Computed values

GGA-PBE run on orthorhombic YAl3InN5 in Imm2, #44 finished: electron effective mass = 0.44 electron masses
GGA-PBEsol run on trigonal AgAlS2 (silver aluminum sulfide) in P3m1, #156, +2% uniaxial strain along [1-100], other dimensions held finished: energy relative to the unstrained cell = 2.854 meV/atom, uniaxial stress, positive in tension = 2.485 GPa
revTPSS run on Ge2ZrSnO6 in R3m finished: hole mass (harmonic mean over directions) = 2.016 m_e
PET-OMat-S (machine-learned potential) run on tetragonal Ti3ZrO8 in P-4m2, #115 finished: volume = 10.5 Å³ per atom